DFT results

When a sheet of Zn2In2S5 [R3m] (1 layer) is calculated with PET-OMAD-S+D3(BJ) (machine-learned potential), the formation energy per atom is -0.62 eV/atom. When the (110) facet of Pt₃Cu₂ [P4/m] (4.3 Å thick layer) is calculated with HSE06, the theoretical band-gap energy is 0.00 eV. When LaPdAuSn₂ [P2₁/m] is calculated with PET-OMat-S (machine-learned potential), the bulk modulus is 82 GPa. When the (110) facet of HfTa₃Si₂ [Fmm2] (8.8 Å thick layer) is calculated with HISS+SOC, the theoretical band-gap energy is 0.00 eV. When W₂B₂C [Imm2] is calculated with PET-MAD-S 1.6 (machine-learned potential), the mean atomic volume is 9.5 Å³/atom. We ran r²SCAN+SOC on the neutral point defect V(Ca) (2-fold site) in Ca₄Ir [Pm3̄m] (40 atoms per supercell) and found that its density of states within about 0.4 eV of the Fermi energy is 0.611 states/eV per atom. When Ti2PdSi2 [P4/mbm] is calculated with r²SCAN+SOC, the density of states within about 0.4 eV of the Fermi energy is 0.531 states/eV per atom. When LaRu₂Zn₂C [P4/mmm] is calculated with AM05, the density of states within about 0.4 eV of the Fermi energy is 0.483 states/eV per atom. We ran rVV10 on the point defect Bi(Se) (next to 2 Pt and 1 Sn) in SnPtSe₄ [C2/m] (on 1 of 24 sublattice sites) and found that its energy of substitution is 0.75 eV. When the point defect In(Ge) in IrCoGe₂ [Fm3̄m] (on 1 of 16 sublattice sites) is calculated with r2SCAN, the density of states within about 0.4 eV of the Fermi energy is 0.319 states/eV per atom, the spin polarization near EF is 18.70 %, the net spin magnetic moment per cell is 13.62 Bohr magnetons and the max. atomic spin moment ms is 1.533 Bohr magnetons. When the point defect Ga(Si) (site 3 of 6) in GeSi₃C [R3m] (on 1 of 18 sublattice sites) is calculated with PBEsol (remark: doubtful: it relaxed to a cell whose proportions differ from the given one's by over 8%), the energy of substitution is 0.53 eV. When Sc₃InO₂ [Pmmn] is calculated with HSE06, the density of states within about 0.4 eV of the Fermi energy is 0.235 states/eV per atom. We ran PBEsol on kotulskite (PdTe) and found that its density of states within about 0.4 eV of the Fermi energy is 0.503 states/eV per atom. We ran r2SCAN on the neutral point defect V(P) (4-fold site) in Ca₂MgPt₇P₃ [I4̄m2] (26 atoms per supercell) and found that its density of states within about 0.4 eV of the Fermi energy is 0.324 states/eV per atom. We ran GAM on the (001) facet of HfZr₂ [Cmcm] (5.1 Å thick layer) (remark: doubtful: it includes the strain energy of another functional's geometry) and found that its surface energy γ is 2.04 J/m^2. When the neutral point defect V(Ge) in ordered Ge₀.₅Si₀.₅O₂ [P4̄2₁m] (24 atoms per supercell) is calculated with HSEsol, the theoretical maximum bandgap in the neighbourhood of the Fermi energy is 3.013 eV, the net spin magnetic moment per cell is 4 Bohr magnetons and the max. atomic spin moment ms is 0.626 Bohr magnetons. We ran PBEsol on the (001) surface of NiCu3 [Pmmn] (4.3 Å film) and found that its surface energy γ is 1.83 J/m^2. We ran r²SCAN+SOC on the neutral point defect Caᵢ in Ca₂Pt₄Ga₃Al [P4̄m2] (30 atoms per supercell) and found that its density of states within about 0.4 eV of the Fermi energy is 0.375 states/eV per atom. When Ti₂RhSi₂ [P4/mbm] is calculated with r²SCAN+SOC, the formation energy per atom is -0.94 eV/atom. We ran r2SCAN on the point defect Cu(Zn) in Ba₂IrZnN [P4/mmm] (25% Cu substitution) and found that its lattice parameter a is 5.780 Å, its unit cell dimension c is 3.783 Å, its mean distance between the dopant and its 14 nearest neighbours is 3.672 Å and its volumetric strain based on volume per atom is -0.662 %. When KCuS [Pnma] is calculated with r2SCAN, the formation energy per atom is -0.88 eV/atom. We ran HISS on Hf substituting for Ta (site 1 of 4) in Ta8Nb2C5 [P-1] (1 in 16) and found that its density of states within about 0.4 eV of the Fermi energy is 0.180 states/eV per atom. We ran r2SCAN on the (110) surface of Ti2TaIr [P4/mmm] (8.7 Å film) and found that its workfunction is 4.29 eV. When the point defect Nb(Mo) in Ti₂Mo₂Rh [I4/mmm] (on 1 of 10 sublattice sites) is calculated with HSE06, the energy of substitution is 0.21 eV. We ran r2SCAN on the (101̄0) facet of MgLaAu₄Zn₂ [R3̄m] (3.9 Å thick layer) and found that its density of states within about 0.2 eV of the Fermi energy is 0.461 states/eV per atom. We ran LDA on A15 Mo3Sn [Pm-3n] and found that its density of states within about 0.4 eV of the Fermi energy is 0.585 states/eV per atom. We ran r²SCAN+SOC on As substituting for Si in Nb5Si3 [P63/mcm] (1 in 12) and found that its energy of substitution is -0.05 eV. We ran LDA on the (112̄0) facet of SrPtTeO₆ [P312] (7.9 Å thick layer) and found that its theoretical minimum direct band gap is 0.412 eV. We ran r2SCAN on the (001) facet of La₂Ni₃Si₂ [C2/m] (11.9 Å thick layer) and found that its ⟨dNN⟩ is 2.495 Å, its film thickness measured between the outermost atomic centers is 10.52 Å and its shortest interatomic distance is 2.234 Å. We ran HSEsol on the point defect B(Al) (next to 1 N) in In₃Al₂N₄As [Cm] (on 1 of 6 sublattice sites) and found that its density of states within about 0.4 eV of the Fermi energy is 0.039 states/eV per atom. When the (112̄0) facet of NaLuSe₂ [R3̄m] (10.0 Å thick layer) is calculated with HSE06, the ⟨dNN⟩ is 2.781 Å, the film thickness measured between the outermost atomic centers is 8.303 Å and the shortest interatomic distance is 2.676 Å. When Mg4ZnSTe3Se [P1] is calculated with r²SCAN+rVV10, the mixing enthalpy with respect to P1 Mg₄ZnSSe₄ and P1 Mg₄ZnSTe₄ is 9.995 meV/atom.